Relaxed structures from a DFT study of the aqueous cleavage of the Si-O bond of Si(OH)3-OAs(OH)2 (a cluster model of arsenic-doped oxide) by H3PO4; 3 further explicit waters

They can include metastable forms and fragments. Learned potentials proposed many of the starting structures.

An intermediate (1 As, 14 H, 13 O, 1 P and 1 Si atoms, singlet), relaxed in B3LYP-D4 in a continuum of water:
30
pbc="F F F"
O 1.57 1.993 2.344
As 2.433 1.638 0.82
O 1.67 3.01 -0.11
O 1.235 0.353 0.249
Si 1.238 -0.322 -1.292
O 2.81 0.276 -1.646
O 0.54 0.432 -2.603
O 1.632 -1.955 -1.37
O -1.655 -2.741 0.545
P -1.41 -1.228 0.319
O -0.685 -0.613 1.572
O -2.835 -0.632 0.215
O -0.556 -0.957 -0.898
O -1.208 2.1 2.227
O 0.354 -4.058 -0.258
O -2.875 1.902 0.061
H 0.592 2.109 2.243
H 2.175 3.164 -0.927
H 2.964 0.519 -2.569
H -0.409 0.271 -2.698
H 2.569 -2.098 -1.571
H -0.861 -3.344 0.238
H 0.171 -0.158 1.235
H -2.875 0.404 0.123
H -1.596 2.469 3.037
H -1.271 1.13 2.323
H 0.121 -4.692 -0.955
H 0.865 -3.335 -0.713
H -2.435 2.212 -0.747
H -2.271 2.15 0.804
